{"formula": "ScMnAsO", "sg": "P4/nmm", "case": "+1% biaxial strain in the (001) plane, other dimensions held", "xc": "r2SCAN+rVV10", "density of states within about 0.2 eV of the Fermi energy [states/eV per atom]": 0.476, "spin polarisation of the electronic states near the Fermi level [%]": 20.30, "largest on-site spin moment [μ_B]": 3.494, "ΔE vs. the undeformed cell [meV atom⁻¹]": 1.690, "average in-plane normal stress (+ tensile, − compressive) [GPa]": 1.785}
{"formula": "CsK2TlCl4", "sg": "P2/m", "case": "+1.6% biaxial strain in the (001) plane", "xc": "PBEsol", "min. optical phonon freq. at Γ (imag. as negative) [1/cm]": 30.04, "average high-frequency dielectric constant": 2.822, "n∞ (orientational average)": 1.680}
{"formula": "B2MgS3Se", "sg": "Cm", "case": "+1.5% biaxial strain in the (100) plane", "xc": "HSE06+BSE", "binding energy of the lowest Q = 0 exciton [eV]": 0.266, "refractive index at λ = 589 nm from the Bethe–Salpeter equation": 2.455}
{"formula": "aluminum monoxycarbide", "sg": "P-4m2", "case": "+2% biaxial strain in the (001) plane, other dimensions held", "xc": "RS-DDH", "calculated minimum direct band gap [eV]": 2.663}
{"formula": "GaLi2Rh", "sg": "P4/mmm", "xc": "AM05", "formation energy from the elements [eV/atom]": -0.36}
{"formula": "NaLiTe", "sg": "P4/nmm", "xc": "HSE06", "calculated energy gap [eV]": 3.11}
{"formula": "gamma-molybdenum monocarbide", "sg": "P-6m2", "xc": "AM05", "atomic volume [A^3/atom]": 10.1}
{"formula": "cinnabar (HgS)", "sg": "P3221", "case": "-3% biaxial strain in the (10-10) plane", "xc": "DD-r2SCANH", "calculated minimum direct band gap [eV]": 2.226, "measured": "unstrained HgS (α (cinnabar), P3121): band gap 2.03 eV (298 K, direct)"}
{"formula": "Ca2GeO10Si3", "sg": "P-1", "xc": "MACE-MPA-0+D3(BJ) (machine-learned potential)", "polycrystalline shear wave velocity [km s⁻¹]": 4.358, "ΘD (elastic) [K]": 660.0}
{"formula": "As4CdSn2Zn", "sg": "I-4", "xc": "HSE06", "calculated energy gap [eV]": 0.45}
{"formula": "BeGeNa2Se4", "sg": "I-4", "xc": "r²SCAN", "static εr": 9.4}
{"formula": "Al5N6Sc", "sg": "P31m", "xc": "LDA", "formation energy from the elements [eV/atom]": -1.74}